a-InGaZnO4 (low density, 4.75 g/cc), Ga atom (bonded to 4 O; 2.87 Å from the defect) at interstitial H (charge +1; as a hydroxyl; nearest metals Ga at 2.6 Å, In at 2.8 Å, Ga at 2.9 Å, Zn at 3.0 Å and Zn at 3.4 Å)
functional: HSE06 on r2SCAN geometries
remark: such values missed their lab check; a learned potential made the glass
nuclear quadrupole coupling constant C_Q of ⁷¹Ga: 20.9 MHz